crystal, symmetry, method, permittivity at 633 nm (ε1), permittivity at 633 nm (ε2)
hexagonal Zr5Al3N, "P63/mcm, No. 193", r2SCAN, -1.3, 19